Simulation summary

According to PBE+D3(BJ), a freestanding sheet of GeSSe (P2/m) (5L) (remark: doubtful) has a density of states within about 0.2 eV of the Fermi energy of 0.127 states/eV per atom.
According to LDA (VWN), the (001) rock-salt YS surface (t_film = 11.1 Å) has a density of states within about 0.2 eV of the Fermi energy of 0.520 states/eV per atom.
At the PBE+D3(BJ) level, the (10-10) dhcp Al surface (P6_3/mmc) (t_film = 9.9 Å) (remark: doubtful) shows a density of states within about 0.2 eV of the Fermi energy of 0.499 states/eV per atom.
At the DFT-PBE level, the (001) PtSn4 surface (Ccce) (t_film = 6.4 Å) shows a density of states within about 0.2 eV of the Fermi energy of 0.492 states/eV per atom.
At the DFT-PBE level, the (11-20) TaNbSi surface (P3m1) (t_film = 5.0 Å) shows a density of states within about 0.2 eV of the Fermi energy of 0.884 states/eV per atom.
According to AM05, a (010)-oriented film of NiSi (around 10 angstroms thick, outermost nickel swapped out for cobalt) has a density of states within about 0.2 eV of the Fermi energy of 0.425 states/eV per atom, a spin polarization near E_F of -8.74 % and a max. atomic spin moment m_s of 0.076 Bohr magnetons.
At the DFT (LDA) level, MnFeNi2 (Pmmm) (remark: not the ground state) shows a density of states within about 0.2 eV of the Fermi energy of 1.322 states/eV per atom, an average electron speed at the Fermi level of 2.144 10⁵ m/s, a spin polarization near E_F of 31.91 % and a max. atomic spin moment m_s of 2.299 Bohr magnetons.
According to r²SCAN+rVV10, the (100) MoRuAl4 surface (Cmmm) (t_film = 9.1 Å) has a density of states within about 0.2 eV of the Fermi energy of 0.816 states/eV per atom.
At the DFT-PBEsol level, a (001)-oriented film of Ag (around 10 angstroms thick, outermost silver swapped out for titanium) shows a density of states within about 0.2 eV of the Fermi energy of 1.282 states/eV per atom, a spin polarization near E_F of 2.35 % and a max. atomic spin moment m_s of 0.774 Bohr magnetons.
According to PW91, the (001) RhCu2 surface (I4/mmm) (t_film = 10.9 Å) has a density of states within about 0.2 eV of the Fermi energy of 1.149 states/eV per atom.
According to DFT-r2SCAN, the (111) L12 YIn3 surface (t_film = 5.3 Å) has a density of states within about 0.2 eV of the Fermi energy of 0.698 states/eV per atom.
According to r²SCAN+rVV10, the (11-20) Pd2BiSb surface (P-6m2) (t_film = 6.3 Å) has a density of states within about 0.2 eV of the Fermi energy of 0.635 states/eV per atom.
At the DFT (LDA) level, ScZr3Si4 (Imm2) shows a density of states within about 0.2 eV of the Fermi energy of 0.452 states/eV per atom.
At the DFT-PBEsol level, the (110) IrMoO5 surface (Amm2) (t_film = 4.1 Å) (remark: doubtful) shows a density of states within about 0.2 eV of the Fermi energy of 0.180 states/eV per atom.
At the DFT (LDA) level, TiSnS2Se2 (C2/m) shows a density of states within about 0.2 eV of the Fermi energy of 0.299 states/eV per atom, a Voigt–Reuss–Hill shear modulus of 20.63 GPa, an isotropic Young's modulus in the Voigt–Reuss–Hill (VRH) scheme of 53.14 GPa and a Poisson's ratio (Hill) of 0.288.
According to optB86b-vdW, a freestanding sheet of SnMoS4 (Cm) (layer number N = 1) has a density of states within about 0.2 eV of the Fermi energy of 0.361 states/eV per atom.